Crystal & Space group & Method & Calculated smallest direct gap [eV] \\
\hline
MgCdSSe & No. 26 & PBEsol+D3 & 1.829 \\